## borophosphosilicate glass with three B and two P to 14 Si (modelled as Si28B6P4O75), reaction Si-O + HCl → Si-Cl + H-O of one molecule with one Si-O bond, at one 1.62 Å bond picked for a low transition state, with the attacked Si bonded to 4 O, and the leaving O to 2 Si at an angle of 137° to the bond, before the molecule comes
r2SCAN+rVV10 results
remark: the glass is a bond-switching model
Bader charge on Si at the site of attack: 3.27 e
Bader charge of the leaving oxygen: -1.63 e

## amorphous phase of Al2SiO5, reaction Si-O + HCl → Si-Cl + H-O of one molecule with one Si-O bond, at one 1.57 Å bond picked for a low transition state, with the attacked Si bonded to 4 O, and the leaving O to 1 Si and 1 Al at an angle of 134° to the bond, before the molecule comes
r2SCAN+rVV10 results
remark: a learned potential made the glass
Bader charge on Si at the site of attack: 3.24 e
Bader charge of the leaving oxygen: -1.62 e